Calculated properties

compound, symmetry, case, method, WF [eV]
Ge2 Ru2 Tb1 (001) surface, "I4/mmm, #139", "outermost layer Ge, subsurface 2 Ru", DFT-r2SCAN, 4.99
B1 lutetium monoselenide (110) surface, -, "outermost layer LuSe, subsurface LuSe", DFT-r2SCAN, 3.36
Al18 Mg3 Mn2 (110) surface, "Fd-3m, #227", "outermost layer Mg2MnAl4, subsurface 5 Al", DFT-r2SCAN, 4.06
Fe2 Ge2 Yb1 (001) surface, "I4/mmm, #139", "outermost layer Yb, subsurface Ge", DFT-r2SCAN, 2.66